crystal & functional & result \\
\hline
P21/m ZrS3(001) on F-43m GaAs(110) & r2SCAN+rVV10 & separation work 0.26 J/m²; smallest cross-interface atomic separation 3.38 angstrom; interfacial dipole energy 0.04 eV \\
YSi/GaSb(110) Schottky junction & r2SCAN meta-GGA & interface energy per unit area 0.00 J/m² \\